formula, symmetry, theory, result
Mg2Pd3Ga2, "C2/m, monoclinic", DFT (r2SCAN), imaginary dielectric function ε2 (interband only) at 0.5 eV 40; imaginary dielectric function ε2 (interband only) at 0.75 eV 29; imaginary dielectric function ε2 (interband only) at 1 eV 43; imaginary dielectric function ε2 (interband only) at 1.25 eV 31; imaginary dielectric function ε2 (interband only) at 1.5 eV 23; imaginary dielectric function ε2 (interband only) at 2 eV 12
Ca3Au2In4, "C2/m, monoclinic", DFT (r2SCAN), imaginary dielectric function ε2 (interband only) at 3 eV 9.8; imaginary dielectric function ε2 (interband only) at 5 eV 5.0